DFT results

According to r²SCAN+rVV10, the (11-20) surface of BPH6 (space group R3) has a surface energy σ of 0.1 J/m2.

According to DFT-r2SCAN, tetragonal LiNiRhSb(113) (space group P4/nmm) (no spin) has a surface energy σ of 1.2 J/m2.

According to r²SCAN+rVV10, the (012) surface plane of uzonite (tetraarsenic pentasulfide) has a surface energy σ of 0.2 J/m2.

At the DFT-r2SCAN level, the (110) surface of ThSn2O6 (space group C2/m) shows a surface energy σ of 1.0 J/m2.

According to DFT-r2SCAN, monoclinic U$_{2}$Mn$_{2}$C$_{3}$(001) (space group C2/m) has a surface energy σ of 1.7 J/m2.

According to DFT-r2SCAN, rhombohedral Zr$_{8}$Tc(11$\bar{2}$3) (space group R$\bar{3}$) has a surface energy σ of 1.8 J/m2.

According to r²SCAN+rVV10, monoclinic Sr$_{3}$GeS$_{2}$(001) (space group C2/m) (remark: may be polar) has a surface energy σ of 1.0 J/m2.

According to DFT-r2SCAN, orthorhombic PtGeS(010) (space group Pca2$_{1}$) has a surface energy σ of 0.8 J/m2.